Calculated properties

We ran r2SCAN meta-GGA on a stack of amorphous Al2O3 between Mo(110) electrodes with 6.2 more O per nm² (interface 1) (remark: one small model of the interface) and found that its areal density of Mo-O bonds from electrode to oxide is 30.3 per nm² and its mean length of Mo-O bonds from electrode to oxide is 2.19 Å.